one Sr atom on free-standing monolayer 1T-HfS2 with one S vacancy in the upper face (where it lands from above) was studied in r2SCAN+rVV10, where its q_Bader(Sr) equals 1.48 e, its nearest-neighbour Sr–S distance equals 2.91 Å and its nearest-neighbour Sr–Hf distance equals 3.59 Å.
Within r²SCAN, C on O's site next to Sr on Zr's site in monoclinic ZrO2 [P21/c] (charge 0, on the O site with 3 Zr at 2.05 to 2.16 Å, atom: Sr with 6 O at 2.29 to 2.56 Å and 1 C at 2.76 Å, part of the defect) is found to have a Sr Bader charge q (ground state) of 1.59 e.